| formula | system | functional | remark | result |
|---|---|---|---|---|
| gas-phase reaction Lu(OEt)3 → LuH(OEt)2 + MeCHO | - | ωB97M-V//PBE0-D3(BJ) | not checked against measurements; the saddle lies below the separated products | single-step barrier height in enthalpy at 298 K 125.4 kJ mol⁻¹; Gibbs free energy of activation at 298 K and 1 bar (one step) 132 kJ mol⁻¹; Gibbs free energy of activation at 500 K and 1 bar (one step) 136 kJ mol⁻¹; Gibbs free energy of activation at 700 K and 1 bar (one step) 139 kJ mol⁻¹ |
| gas-phase reaction SiH3N(CH3)2 → SiHN(CH3)2 + H2 | - | CCSD(T)//PBE0-D3(BJ) | the same calculation in ωB97M-V missed its lab check on main-group barriers | activation enthalpy of an individual reaction step at 298 K 256.2 kJ mol⁻¹ |
| gas-phase ligand-exchange reaction TaI5 + Al(C2H5)3 → Ta(C2H5)I4 + Al(C2H5)2I | - | PW6B95-D3(BJ)//ωB97X-D3(BJ) | not checked against measurements; the saddle lies below the separated products | singlet TS enthalpy relative to isolated reactants (T = 298 K) -51.1 kJ mol⁻¹ |
| gas-phase reaction Co(acac)3 + HF → CoF(acac)2 + Hacac | acac: acetylacetonato | PBE0-D3(BJ) | not checked against measurements; the products need a change of spin; the barrier from the reactants' complex may be much higher | enthalpy of activation at 298 K (one step, relative to separated reactants) 92.3 kJ mol⁻¹; single-step activation entropy from isolated reactants at T = 298 K, p = 1 bar -116 J/(mol K) |
| gas-phase reaction AlF3 + H2O → AlF2(OH) + HF | - | ωB97M-V//PBE0-D3(BJ) | not checked against measurements; the saddle lies below the separated products; the barrier from the reactants' complex may be much higher | enthalpy of activation at 298 K (one step, relative to separated reactants) 12.4 kJ mol⁻¹; single-step Gibbs energy of the transition state relative to separated reactants at 298 K and 1 bar 49 kJ mol⁻¹; single-step Gibbs energy of the transition state relative to separated reactants at 500 K and 1 bar 76 kJ mol⁻¹; single-step Gibbs energy of the transition state relative to separated reactants at 700 K and 1 bar 101 kJ mol⁻¹ |
| gas-phase reaction Zn(OiPr)2 → ZnH(OiPr) + Me2CO | - | PBE0-D3(BJ) | not checked against measurements | single-step barrier height in enthalpy at 298 K 131.2 kJ mol⁻¹; single-step entropy of activation, ΔS‡, at 298 K and 1 bar -11 J/(mol K) |
| gas-phase abstraction Ru(cymene)(tmm) + OH → Ru(cyclo[C(CH(CH3)2)CHCHC(CH2)CHCH])(tmm) + H2O | cymene: p-cymene, tmm: trimethylenemethane | r2SCAN-D4//ωB97X-D3(BJ) | the same calculation in ωB97M-V missed its lab check on activation energies | ΔH‡(298 K) relative to separated reactants on the doublet surface -73.8 kJ mol⁻¹ |
| gas-phase reaction Mo(NMe2)6 + NH3 → Mo(NH2)(NMe2)5 + HNMe2 | - | PBE0-D3(BJ) | not checked against measurements; the barrier from the reactants' complex may be much higher | enthalpy of activation at 298 K (one step, relative to separated reactants) 257.8 kJ mol⁻¹; single-step activation entropy from isolated reactants at T = 298 K, p = 1 bar -172 J/(mol K) |
| gas-phase abstraction from B(CH3)3 by atomic hydrogen to form B(CH2)(CH3)2 and H2 | - | PW6B95-D3(BJ)//ωB97X-D3(BJ) | the same calculation in ωB97M-V missed its lab check on activation energies | ΔH‡(298 K) relative to separated reactants on the doublet surface 14.9 kJ mol⁻¹ |
| gas-phase reaction CoHBr → Co + HBr | - | CCSD(T)//PBE0-D3(BJ) | not checked against measurements; the program warned about an electronic state | single-step barrier height in enthalpy at 298 K 229.2 kJ mol⁻¹ |
| the gas-phase reaction InI3 + H2O → InI2(OH) + HI | - | r2SCAN-D4//ωB97M-V | not checked against measurements; the saddle lies below the separated products; the barrier from the reactants' complex may be much higher | enthalpy of activation at 298 K (one step, relative to separated reactants) 71.8 kJ mol⁻¹ |
| insertion reaction SiHCl3 + SiH2 → SiH2ClSiHCl2 in the gas phase | - | PW6B95-D3(BJ)//ωB97X-D3(BJ) | the same calculation in ωB97M-V missed its lab check on activation energies | singlet TS enthalpy relative to isolated reactants (T = 298 K) -33.3 kJ mol⁻¹ |
| gas-phase reaction Rh(MeCp)(chd) + H2 → RhH(chd) + MeCpH | chd: 1,3-cyclohexadiene | r2SCAN-D4//PBE0-D3(BJ) | not checked against measurements; the saddle lies below the separated products; oxidative addition wasn't searched | enthalpy of activation at 298 K (one step, relative to separated reactants) 150.6 kJ mol⁻¹ |
| the gas-phase reaction MoOCl4 + Si(OCH3)(OSiH3)3 → MoO(CH3O)Cl3 + SiCl(OSiH3)3 | second reactant: a molecular model of a methoxy group; surface modeled: silica | PW6B95-D3(BJ)//ωB97X-D3(BJ) | not checked against measurements | singlet TS enthalpy relative to isolated reactants (T = 298 K) 33.8 kJ mol⁻¹ |
| the gas-phase reaction HfCl4 + HOSiH2OSiH2OH → Hf(OSiH2OSiH2OH)Cl3 + HCl | second reactant: a molecular model of a pair of neighbouring silanols; surface modeled: silica | PBE0-D3(BJ)//ωB97X-D3(BJ) | not checked against measurements; the saddle lies below the separated products; a proton relay through the neighboring OH wasn't searched, and can be far lower; another of the model's groups binds in the highest saddle, which may lie too low | singlet TS enthalpy relative to isolated reactants (T = 298 K) -61.9 kJ mol⁻¹ |
| gas-phase reaction MoO2Br2 + CH3OH → MoO2(CH3O)Br + HBr | - | r2SCAN-D4//ωB97X-D3(BJ) | the same calculation in ωB97M-V missed its lab check on activation energies | singlet TS enthalpy relative to isolated reactants (T = 298 K) 20.5 kJ mol⁻¹ |
| gas-phase reaction Ru(EtCp)Et(CO)2 + NH3 → RuEt(NH2)(CO)2 + EtCpH | - | ωB97M-V//PBE0-D3(BJ) | not checked against measurements; the saddle lies below the separated products; the barrier from the reactants' complex may be much higher | enthalpy of activation at 298 K (one step, relative to separated reactants) 162.6 kJ mol⁻¹; single-step Gibbs energy of the transition state relative to separated reactants at 298 K and 1 bar 210 kJ mol⁻¹; single-step Gibbs energy of the transition state relative to separated reactants at 500 K and 1 bar 243 kJ mol⁻¹; single-step Gibbs energy of the transition state relative to separated reactants at 700 K and 1 bar 276 kJ mol⁻¹ |
| the gas-phase reaction MoOF4 + cyclo[NHSiH2NHSiH2] → Mo(cyclo[NSiH2NHSiH2])(OH)F4 | second reactant: a molecular model of a silazane ring of two Si; surface modeled: silicon nitride | ωB97M-V//ωB97X-D3(BJ) | not checked against measurements; a structure keeps a stray imaginary mode | singlet TS enthalpy relative to isolated reactants (T = 298 K) 136.3 kJ mol⁻¹ |
| gas-phase insertion NbH3Cp2 + SiH2 → NbH2(SiH3)Cp2 | - | ωB97M-V//ωB97X-D3(BJ) | this method missed its lab check on activation energies | singlet TS enthalpy relative to isolated reactants (T = 298 K) -92.1 kJ mol⁻¹ |
| gas-phase reaction Zn(NiPr2)2 → ZnH(NiPr2) + iPrN=CMe2 | - | r2SCAN-D4//PBE0-D3(BJ) | not checked against measurements | single-step barrier height in enthalpy at 298 K 156.8 kJ mol⁻¹ |
| gas-phase reaction InH2(OEt) → InH3 + MeCHO | - | CCSD(T)//PBE0-D3(BJ) | not checked against measurements | single-step barrier height in enthalpy at 298 K 109.8 kJ mol⁻¹ |
| gas-phase reaction SeH(CF3) → Se + CHF3 | - | ωB97M-V | not checked against measurements; the products need a change of spin | single-step barrier height in enthalpy at 298 K 259.8 kJ mol⁻¹; Gibbs free energy of activation at 298 K and 1 bar (one step) 261 kJ mol⁻¹; Gibbs free energy of activation at 500 K and 1 bar (one step) 262 kJ mol⁻¹; Gibbs free energy of activation at 700 K and 1 bar (one step) 264 kJ mol⁻¹; single-step entropy of activation, ΔS‡, at 298 K and 1 bar -3 J/(mol K) |
| the gas-phase abstraction GeCl4 + SiCl3 → GeCl3 + SiCl4 | - | PBE0-D3(BJ)//ωB97X-D3(BJ) | the same calculation in ωB97M-V missed its lab check on activation energies | ΔH‡(298 K) relative to separated reactants on the doublet surface 11.6 kJ mol⁻¹ |
| gas-phase abstraction from IrH(CO)4 by OH to form Ir(CO)4 and H2O | - | ωB97M-V//ωB97X-D3(BJ) | this method missed its lab check on activation energies; strong spin-orbit coupling is left out | ΔH‡(298 K) relative to separated reactants on the doublet surface -7.8 kJ mol⁻¹ |
| gas-phase reaction Ga(tBu)3 → GaH(tBu)2 + Me2C=CH2 | - | r2SCAN-D4//PBE0-D3(BJ) | the same calculation in ωB97M-V missed its lab check | single-step barrier height in enthalpy at 298 K 125.5 kJ mol⁻¹ |
| the gas-phase oxidative addition Co(CO)3 + HCl → CoHCl(CO)3 | - | r2SCAN-D4//ωB97X-D3(BJ) | the same calculation in ωB97M-V missed its lab check on activation energies | ΔH‡(298 K) relative to separated reactants on the doublet surface -26.9 kJ mol⁻¹ |
| the gas-phase reaction MoOCl4 + Si(NH2)(OSiH3)3 → MoO(NHSi(OSiH3)3)Cl3 + HCl | second reactant: a molecular model of an amino group on oxide; surface modeled: silicon oxynitride | PW6B95-D3(BJ)//ωB97X-D3(BJ) | not checked against measurements | singlet TS enthalpy relative to isolated reactants (T = 298 K) 12.8 kJ mol⁻¹ |
| gas-phase reaction Al(CH3)3 + cyclo[CH2SiH2CH2SiH2] → Al(CH2SiH2CH2SiH2CH3)(CH3)2 | second reactant: a molecular model of a carbosilane ring of two Si; surface modeled: a low-k organosilicate | PW6B95-D3(BJ)//ωB97X-D3(BJ) | not checked against measurements | singlet TS enthalpy relative to isolated reactants (T = 298 K) 78.5 kJ mol⁻¹ |
| gas-phase ligand-exchange reaction WO2Cl2 + Si2H6 → WH(O)2Cl + SiH3SiH2Cl | - | PW6B95-D3(BJ)//ωB97X-D3(BJ) | not checked against measurements | singlet TS enthalpy relative to isolated reactants (T = 298 K) 92.7 kJ mol⁻¹ |
| the gas-phase reaction Rh(hfac)(CO)2 + H2 → RhH(CO)2 + Hhfac | hfac: hexafluoroacetylacetonato | ωB97M(2)//PBE0-D3(BJ) | not checked against measurements; the saddle lies below the separated products; oxidative addition wasn't searched | enthalpy of activation at 298 K (one step, relative to separated reactants) 113.6 kJ mol⁻¹ |
| gas-phase reaction CH3NHCH2CH2N(CH3)CH3 → CH3NHCHCH2 + HN(CH3)2 | - | RPBE//PBE0-D3(BJ) | the same calculation in ωB97M-V missed its lab check on main-group barriers | activation enthalpy of an individual reaction step at 298 K 241.8 kJ mol⁻¹ |
| gas-phase reaction SiMe3(NHSiMe3) + NH3 → SiMe3(NH2) + SiMe3(NH2) | - | r2SCAN-D4//PBE0-D3(BJ) | not checked against measurements; the barrier from the reactants' complex may be much higher | enthalpy of activation at 298 K (one step, relative to separated reactants) 152.2 kJ mol⁻¹ |